crystal; space group; case; method; remark; result
Ba3SrTa2O9; P63/m; electrons; HSE06 with spin–orbit coupling; -; peak relaxation-time-normalized power factor at 900 K 17 ×10¹⁰ W/(m K² s)
Ag2Ta4O11; R-3c; electrons; HSE06 with spin–orbit coupling; -; peak relaxation-time-normalized power factor at 600 K 27 ×10¹⁰ W/(m K² s)
BaP8; P-1, #2; conduction electrons; HSE06 with spin–orbit coupling; -; peak relaxation-time-normalized power factor at 900 K 36 ×10¹⁰ W/(m K² s)
SrLa2WO7; P2_1/c, #14; holes; HSE06 with spin–orbit coupling; The holes are so heavy that they may hop rather than move in bands, which the calculation assumes; "peak relaxation-time-normalized power factor at room temperature 7.8 ×10¹⁰ W/(m K² s); peak relaxation-time-normalized power factor at 600 K 9.5 ×10¹⁰ W/(m K² s); peak relaxation-time-normalized power factor at 900 K 9.7 ×10¹⁰ W/(m K² s)"
Ca2GaTaO6; P2_1/c, #14; holes; HSE06 with spin–orbit coupling; The holes are so heavy that they may hop rather than move in bands, which the calculation assumes; "peak relaxation-time-normalized power factor at room temperature 15 ×10¹⁰ W/(m K² s); peak relaxation-time-normalized power factor at 600 K 20 ×10¹⁰ W/(m K² s); peak relaxation-time-normalized power factor at 900 K 23 ×10¹⁰ W/(m K² s)"
Hf2TlC MAX phase; -; holes; HSE06 with spin–orbit coupling; -; "peak relaxation-time-normalized power factor at room temperature 1.3 ×10¹⁰ W/(m K² s); peak relaxation-time-normalized power factor at 600 K 3.5 ×10¹⁰ W/(m K² s); peak relaxation-time-normalized power factor at 900 K 6.2 ×10¹⁰ W/(m K² s)"
BeS; P6_3mc, #186; conduction electrons; HSE06 with spin–orbit coupling; -; "peak relaxation-time-normalized power factor at room temperature 6.6 ×10¹⁰ W/(m K² s); peak relaxation-time-normalized power factor at 600 K 14 ×10¹⁰ W/(m K² s)"
Mo2TeSe2S; P3m1; holes; HSE06 with spin–orbit coupling; -; "peak relaxation-time-normalized power factor at room temperature 1.7 ×10¹⁰ W/(m K² s); peak relaxation-time-normalized power factor at 600 K 2.8 ×10¹⁰ W/(m K² s); peak relaxation-time-normalized power factor at 900 K 3.1 ×10¹⁰ W/(m K² s)"
post-perovskite CaPtO3; -; conduction electrons; HSE06 with spin–orbit coupling; -; "peak relaxation-time-normalized power factor at room temperature 26 ×10¹⁰ W/(m K² s); peak relaxation-time-normalized power factor at 600 K 58 ×10¹⁰ W/(m K² s); peak relaxation-time-normalized power factor at 900 K 78 ×10¹⁰ W/(m K² s)"
Bi2Ge3Te6; R-3m, #166; conduction electrons; r²SCAN with spin–orbit coupling; The undoped crystal's own electrons and holes change the coefficient by 10 μV/K or more up to 10¹⁹ per cm³ at 300 K, up to 10¹⁹ at 600 K and up to 10²⁰ at 900 K, and the second set's often at heavier doping and lower temperature too. Those values, of which some even have their sign reversed, hang on the gap, and on giving electrons and holes the same relaxation time. r2SCAN usually makes a gap too narrow. HSE06 gives these bands a gap of 0.19 eV; "peak relaxation-time-normalized power factor at room temperature 22 ×10¹⁰ W/(m K² s); peak relaxation-time-normalized power factor at 600 K 52 ×10¹⁰ W/(m K² s); peak relaxation-time-normalized power factor at 900 K 67 ×10¹⁰ W/(m K² s)"
Rb2Si2O5; C2/c; electrons; r²SCAN with spin–orbit coupling; -; peak relaxation-time-normalized power factor at 600 K 8.0 ×10¹⁰ W/(m K² s)
K5AuP2; P6_3/mmc, #194; conduction electrons; r²SCAN with spin–orbit coupling; The undoped crystal's own electrons and holes change the coefficient by 10 μV/K or more up to 10¹⁸ per cm³ at 900 K, and the second set's often at heavier doping and lower temperature too. Those values hang on the gap, and on giving electrons and holes the same relaxation time. r2SCAN usually makes a gap too narrow. HSE06 gives these bands a gap of 1.23 eV; "peak relaxation-time-normalized power factor at room temperature 2.5 ×10¹⁰ W/(m K² s); peak relaxation-time-normalized power factor at 600 K 8.6 ×10¹⁰ W/(m K² s); peak relaxation-time-normalized power factor at 900 K 15 ×10¹⁰ W/(m K² s)"
W3MoS8; P-6m2, #187; holes; HSE06 with spin–orbit coupling; -; "peak relaxation-time-normalized power factor at room temperature 4.7 ×10¹⁰ W/(m K² s); peak relaxation-time-normalized power factor at 600 K 14 ×10¹⁰ W/(m K² s); peak relaxation-time-normalized power factor at 900 K 25 ×10¹⁰ W/(m K² s)"
WSe2; P-6m2, #187; holes; HSE06 with spin–orbit coupling; -; "peak relaxation-time-normalized power factor at room temperature 9.9 ×10¹⁰ W/(m K² s); peak relaxation-time-normalized power factor at 600 K 21 ×10¹⁰ W/(m K² s); peak relaxation-time-normalized power factor at 900 K 32 ×10¹⁰ W/(m K² s)"
Zn5Te4Se; P3m1, #156; conduction electrons; r²SCAN with spin–orbit coupling; The undoped crystal's own electrons and holes change the coefficient by 10 μV/K or more up to 10¹⁸ per cm³ at 900 K, and the second set's often at heavier doping and lower temperature too. Those values hang on the gap, and on giving electrons and holes the same relaxation time. r2SCAN usually makes a gap too narrow. HSE06 gives these bands a gap of 1.22 eV; "peak relaxation-time-normalized power factor at room temperature 1.5 ×10¹⁰ W/(m K² s); peak relaxation-time-normalized power factor at 600 K 3.0 ×10¹⁰ W/(m K² s); peak relaxation-time-normalized power factor at 900 K 4.4 ×10¹⁰ W/(m K² s)"
Mg4CdTe5; P3m1, #156; holes; r²SCAN with spin–orbit coupling; -; "maximum power factor per unit relaxation time (PF/τ) for Seebeck magnitudes ≥ 100 μV/K at room temperature 1.4 ×10¹⁰ W/(m K² s); maximum power factor per unit relaxation time (PF/τ) for Seebeck magnitudes ≥ 100 μV/K at 600 K 4.6 ×10¹⁰ W/(m K² s); maximum power factor per unit relaxation time (PF/τ) for Seebeck magnitudes ≥ 100 μV/K at 900 K 10 ×10¹⁰ W/(m K² s)"